Simulation summary

* CdP₂(100) with a Pt₂Si(112) overlayer: r2SCAN+rVV10 with HSE06 band edges (remark: this method failed a lab check: a barrier's change between two metals on one substrate) electron barrier 1.15 eV, hole barrier 0.963 eV
* Ta(110) bonded to HfO₂(1̄11) (baddeleyite structure): r2SCAN+rVV10 with HSE06 band edges electron barrier 1.75 eV